1. MoSTe (R3m, rhombohedral), 2D sheet, layer count 2: PBE+D3(BJ) cleaving energy 0.80 J m-2